{"formula": "Ca2Rh4PtB4", "sg": "Fmmm, no. 69", "xc": "r²SCAN", "absorption of a small sphere in water (400 to 700 nm) [μm²/μm³]": 19, "absorption of a small sphere in water (700 to 1350 nm) [μm²/μm³]": 3.2}